Computed values

Within r2SCAN meta-GGA, interstitial Be at the threading edge (a-type) dislocation in AlN (P63mc) (Burgers vector 1/3⟨11-20⟩, line along [0001], glide plane (1-100), core structure: 4 ring, one defect per 10.0 Å of line) (remark: not checked against measurements) is found to have a (+2/+1) transition level above the bulk valence band maximum for the defect at the dislocation core of 1.28 eV, a (+1/0) transition level above the bulk valence band maximum for the defect at the dislocation core of 1.61 eV, a (0/-1) transition level above the bulk valence band maximum for the defect at the dislocation core of 2.61 eV, a Fermi level above the bulk VBM at which the defect in the bulk changes between charge states +2 and +1 of 3.00 eV and a Fermi level above the bulk VBM at which the defect in the bulk changes between charge states +1 and 0 of 3.88 eV.
Within r2SCAN meta-GGA, substitutional N on the P site at the P-core 90° Shockley partial in indium phosphide (F-43m) (Burgers vector 1/6⟨112⟩, line along ⟨110⟩, glide plane (111), core structure: glide set, with the double-period reconstruction, one defect per 16.7 Å of line) (remark: not checked against measurements) is found to have a (0/-2) transition level above the bulk valence band maximum for the defect at the dislocation core of 1.00 eV.
As on Ga's site at the perfect screw dislocation in GaP (F-43m) (Burgers vector 1/2⟨110⟩, line along ⟨110⟩, core structure: glide set, reconstructed with a double period, one defect per 15.4 Å of line) was studied in HSE06 on r2SCAN geometries (remark: not checked against measurements), where its Fermi level above the bulk VBM at which the defect in the bulk changes between charge states 0 and -1 equals 2.19 eV.
Within r2SCAN meta-GGA, S substituting for C at the Lomer dislocation in carbon (Fd-3m) (Burgers vector 1/2⟨110⟩, line along ⟨110⟩, glide plane (001), core structure: 5/7 ring, one defect per 10.1 Å of line) (remark: not checked against measurements; the crystal between the cell's cores is strongly sheared) is found to have a (+2/+1) transition level above the bulk valence band maximum for the defect at the dislocation core of 0.10 eV, a (+1/0) transition level above the bulk valence band maximum for the defect at the dislocation core of 1.49 eV, a (0/-1) transition level above the bulk valence band maximum for the defect at the dislocation core of 3.16 eV, a Fermi level above the bulk VBM at which the defect in the bulk changes between charge states +2 and +1 of 1.87 eV and a Fermi level above the bulk VBM at which the defect in the bulk changes between charge states +1 and 0 of 3.18 eV.
Within r2SCAN meta-GGA, interstitial Li at the threading edge (a-type) dislocation in SiC (P63mc) (4H polytype, Burgers vector 1/3⟨11-20⟩, line along [0001], glide plane (1-100), lowest core structure found, one defect per 10.1 Å of line) (remark: not checked against measurements) is found to have a (+1/-1) transition level above the bulk valence band maximum for the defect at the dislocation core of 0.96 eV.
Sn substituting for Ga at the Ga core of an intrinsic (vacancy-type) Frank partial in gallium arsenide (F-43m) (Burgers vector 1/3⟨111⟩, line along ⟨110⟩, fault plane (111), lowest core structure found, one defect per 16.0 Å of line) was studied in r2SCAN meta-GGA (remark: not checked against measurements; includes the potential of a charged line, which depends on the cell), where its (+1/-1) transition level above the bulk valence band maximum for the defect at the dislocation core equals 0.66 eV.
Within r2SCAN meta-GGA, Zn on Al's site at the As core of the 30° Shockley partial in AlAs (F-43m) (Burgers vector 1/6⟨112⟩, line along ⟨110⟩, glide plane (111), core structure: glide set, with its core atoms paired along the line, one defect per 16.1 Å of line) (remark: not checked against measurements) is found to have a Fermi level above the bulk VBM at which the defect in the bulk changes between charge states 0 and -1 of 0.10 eV.
Substitutional Ga on the P site at the P-core 30° Shockley partial in boron phosphide (F-43m) (Burgers vector 1/6⟨112⟩, line along ⟨110⟩, glide plane (111), core structure: glide set, with its core atoms paired along the line, one defect per 12.8 Å of line) was studied in r2SCAN meta-GGA (remark: not checked against measurements; includes the potential of a charged line, which depends on the cell), where its (-1/-2) transition level above the bulk valence band maximum for the defect at the dislocation core equals 0.58 eV.
As_i at the 90° Shockley partial in silicon (Fd-3m) (Burgers vector 1/6⟨112⟩, line along ⟨110⟩, glide plane (111), core structure: glide set, with the double-period reconstruction, one defect per 15.4 Å of line) was studied in r2SCAN meta-GGA (remark: not checked against measurements), where its Fermi level above the bulk VBM at which the defect in the bulk changes between charge states +3 and 0 equals 0.16 eV and its Fermi level above the bulk VBM at which the defect in the bulk changes between charge states 0 and -1 equals 0.51 eV.